Computed values

crystal, space group, theory, result
SbAsTe2Se, "R3m, no. 160", r2SCAN+D4, volume 29.0 Å³/atom
PbSn2O5, "C2/m, no. 12", DFT-r2SCAN, volume 13.6 Å³/atom
Fe2Cr3O8, "C2/m, no. 12", r2SCAN+U, E_form -2.01 eV atom⁻¹
UIr2, Fd-3m, DFT-PBE, E_form -0.56 eV atom⁻¹